Calculated properties

crystal  space group  system  method  cell volume per atom [A^3/atom]
ordered In₁.₅Ga₀.₅Sb  P3̄m1, No. 164  -  PBEsol  25
LiAgHgSiSe3Te  P1  -  r2SCAN  26
Ga3Al2P2Sb3  R3m  -  PBEsol  25
Ag₂IrMg₆  P3̄m1, No. 164  -  AM05  18
TiSi₅Mo₂Ru₄  I4/mmm, No. 139  -  PET-OMAD-S (machine-learned potential)  13
Li2Tl2STe3  C2  -  PBEsol  30
PbSrS₂O₈  P3̄m1, No. 164  -  HSE06  16
AuKRbAs  Ama2, No. 40  P = 6 GPa  PBEsol  25